{"compound": "Li2MgPb", "space_group": "Fm-3m", "system": "neutral missing lead atom, 32-atom supercell", "method": "r2SCAN", "average displacement of first-nearest-neighbor atoms away from the defect site [Å]": -0.035, "largest atomic shift in the host crystal [Å]": 0.120}
{"compound": "WMo3S4Se4", "space_group": "Pm", "system": "neutral missing sulfur atom (site 4 of 4), 24-atom supercell", "method": "rev-vdW-DF2", "average displacement of first-nearest-neighbor atoms away from the defect site [Å]": -0.019, "largest atomic shift in the host crystal [Å]": 0.039}
{"compound": "W3MoS2Se6", "space_group": "Pm", "system": "neutral missing tungsten atom (site 1 of 3), 24-atom supercell", "method": "PBE+D3(BJ)", "average displacement of first-nearest-neighbor atoms away from the defect site [Å]": -0.004, "largest atomic shift in the host crystal [Å]": 0.463}
{"compound": "ordered Si0.5Ge2.5N4", "space_group": "Pm", "system": "neutral missing germanium atom (site 4 of 5), 28-atom supercell", "method": "PBEsol", "average displacement of first-nearest-neighbor atoms away from the defect site [Å]": 0.062, "largest atomic shift in the host crystal [Å]": 0.186}
{"compound": "HfTiGa4", "space_group": "I-4m2", "system": "neutral Hf-on-Ga antisite (next to 6 Ga, 2 Hf and 4 Ti), 24-atom cell", "method": "PBEsol", "average displacement of first-nearest-neighbor atoms away from the defect site [Å]": 0.023, "largest atomic shift in the host crystal [Å]": 0.074}
{"compound": "Nb2AlC MAX phase", "space_group": "P63/mmc", "system": "neutral C vacancy, 32-atom cell", "method": "PBE", "average displacement of first-nearest-neighbor atoms away from the defect site [Å]": 0.010, "largest atomic shift in the host crystal [Å]": 0.019}
{"compound": "ordered Si0.5Ge0.5", "space_group": "C2/c", "system": "neutral missing silicon atom, 32-atom supercell", "method": "PBEsol", "average displacement of first-nearest-neighbor atoms away from the defect site [Å]": -0.314, "largest atomic shift in the host crystal [Å]": 0.407}
{"compound": "BiRuO3", "space_group": "R3c", "system": "neutral ruthenium antisite on the bismuth site, 30-atom supercell", "method": "PBEsol", "average displacement of first-nearest-neighbor atoms away from the defect site [Å]": -0.184, "largest atomic shift in the host crystal [Å]": 0.408}
{"compound": "gray antimony (Sb)", "system": "neutral lattice vacancy, 32-atom supercell", "method": "PBE", "average displacement of first-nearest-neighbor atoms away from the defect site [Å]": -0.116, "largest atomic shift in the host crystal [Å]": 0.151}
{"compound": "MoSi4C5", "space_group": "P3m1", "system": "neutral carbon antisite on the silicon site (site 2 of 4), 40-atom supercell", "method": "r2SCAN", "average displacement of first-nearest-neighbor atoms away from the defect site [Å]": -0.171, "largest atomic shift in the host crystal [Å]": 0.202}
{"compound": "Li4PdCdIn2", "space_group": "R3m", "system": "neutral cadmium antisite on the lithium site (site 2 of 4), 32-atom supercell", "method": "PBE", "average displacement of first-nearest-neighbor atoms away from the defect site [Å]": 0.026, "largest atomic shift in the host crystal [Å]": 0.062}
{"compound": "In2Al2AsSb3", "space_group": "Pmm2", "system": "neutral arsenic antisite on the antimony site (site 1 of 2), 32-atom supercell", "method": "PBE", "average displacement of first-nearest-neighbor atoms away from the defect site [Å]": -0.141, "largest atomic shift in the host crystal [Å]": 0.163}
{"compound": "zinc-blende AlAs", "system": "neutral missing aluminum atom, 32-atom supercell", "method": "PBEsol", "average displacement of first-nearest-neighbor atoms away from the defect site [Å]": -0.171, "largest atomic shift in the host crystal [Å]": 0.171}
{"compound": "La2AgCuSb4", "space_group": "P-4m2", "system": "neutral missing antimony atom (site 2 of 3), 32-atom supercell", "method": "PBE", "average displacement of first-nearest-neighbor atoms away from the defect site [Å]": -0.017, "largest atomic shift in the host crystal [Å]": 0.057}
{"compound": "MoSi3C4", "space_group": "P3m1", "system": "neutral missing silicon atom (site 1 of 3), 32-atom supercell", "method": "PBEsol", "average displacement of first-nearest-neighbor atoms away from the defect site [Å]": 0.196, "largest atomic shift in the host crystal [Å]": 0.245}
{"compound": "ordered Ge0.4Si0.6", "space_group": "Imm2", "system": "neutral missing silicon atom (site 1 of 6), 30-atom supercell", "method": "PBEsol", "average displacement of first-nearest-neighbor atoms away from the defect site [Å]": -0.265, "largest atomic shift in the host crystal [Å]": 0.339}